{"compound": "Au1 Pd4 Sc5", "space_group": "P4/mmm, no. 123", "method": "r2SCAN", "density of states N(E) averaged over approximately EF ± 0.2 eV [states/eV per atom]": 0.628}
{"compound": "Ir1 Li4 O4(110)", "space_group": "I4/m, no. 87", "system": "d_slab = 10.1 Å", "method": "r²SCAN+D3(BJ)-ATM", "remark": "not the ground state", "surface energy [J m-2]": 0.8}
{"compound": "Ba3Au", "space_group": "Cmcm", "method": "PET-OMAD-S (machine-learned potential)", "remark": "doubtful: it relaxed to a cell whose proportions differ from the given one's by over 8%", "ΔHf [eV per atom]": -0.3}
{"compound": "C1 Hf1 S1 Zr1", "space_group": "R3m, no. 160", "method": "HISS+SOC", "density of states N(E) averaged over approximately EF ± 0.4 eV [states/eV per atom]": 0.121}
{"compound": "beta-GaSe", "space_group": "P6_3/mmc, no. 194", "system": "Ni incorporated on the Se sublattice (Ni_Se), 1/16 substitution", "method": "r²SCAN+rVV10", "cell length a [Å]": 3.734, "lattice constant c [Å]": 15.78, "⟨d⟩ from the doped site to its 3 NNs [Å]": 2.366, "volumetric strain based on volume per atom [%]": -3.556}
{"compound": "AuIn", "space_group": "Cmcm", "system": "(001) surface, 8.5 Å film", "method": "r2SCAN", "mean nearest-neighbour distance [Å]": 2.803, "z_max − z_min of the slab's atomic positions [Å]": 6.480, "closest atom–atom distance [Å]": 2.794}
{"compound": "PtCu4Ga", "space_group": "P-3m1", "system": "(11-20) surface, 6.2 Å film", "method": "SG4", "remark": "doubtful: it includes the strain energy of another functional's geometry", "surface energy [J m-2]": 1.6}
{"compound": "Am1 Cl3(0001)", "space_group": "P6_3/m, no. 176", "system": "d_slab = 8.2 Å", "method": "r2SCAN", "remark": "doubtful: it includes the strain energy of another functional's geometry", "surface energy [J m-2]": 0.2}